CrFeNi6 (#123) by r²SCAN → d_NN(Ni–Ni) 2.47 Å, d_NN(Fe–Ni) 2.48 Å, d_NN(Cr–Ni) 2.50 Å
FeTi(PO4)2 (P1) by r2SCAN+U → d_NN(P–O) 1.48 Å, d_NN(Ti–O) 1.86 Å, d_NN(Fe–O) 1.99 Å
Rb2BiNpO6 (#225) by r²SCAN → d_NN(Np–O) 2.02 Å, d_NN(Bi–O) 2.34 Å, d_NN(Rb–O) 3.09 Å
Ti5VNi4 (#51) by r²SCAN → d_NN(Ti–Ni) 2.51 Å, d_NN(Ti–V) 2.66 Å
FeAuSn2 (#164) by r²SCAN → d_NN(Fe–Au) 2.64 Å, d_NN(Fe–Sn) 2.72 Å
orthorhombic carnegieite NaAlSiO4 by r²SCAN → d_NN(Si–O) 1.62 Å, d_NN(Al–O) 1.74 Å, d_NN(Na–O) 2.33 Å
NaTlReF6 (#163) by r²SCAN → d_NN(Re–F) 1.96 Å, d_NN(Na–F) 2.30 Å, d_NN(Tl–F) 2.79 Å
La3Co3Sb (#11) by r²SCAN → d_NN(Co–Co) 2.24 Å, d_NN(La–Co) 2.78 Å, d_NN(La–Sb) 3.38 Å
RbTl2VBr8 (P2/m) by r2SCAN+rVV10 → d_NN(V–Br) 2.50 Å, d_NN(Tl–Br) 2.98 Å, d_NN(Rb–Br) 3.38 Å
Co5Ga (Cmmm) by r²SCAN → d_NN(Co–Co) 2.41 Å, d_NN(Co–Ga) 2.47 Å
Ag3IO6 (#12) by r²SCAN → d_NN(I–O) 1.85 Å, d_NN(Ag–O) 2.05 Å
C16H36Ag2N8O8 (#2) by r2SCAN+rVV10 → d_NN(O–H) 0.98 Å, d_NN(C–H) 1.09 Å, d_NN(C–O) 1.26 Å, d_NN(C–N) 1.46 Å, d_NN(Ag–O) 2.35 Å